First-principles data

Calculations on BP (F-43m) with C on 1.56% of the B sites (6.7×10²⁰ cm⁻³) (periodic array of neutral dopants, at the undoped r2SCAN lattice, site symmetry -43m) with r2SCAN meta-GGA (remark: not checked against measurements) yield a mean nearest-neighbor distance of C of 1.940 Å, a displacement of C from the lattice site of 0.00 Å and a mean nearest-neighbor distance of the replaced atom in the undoped host of 1.964 Å.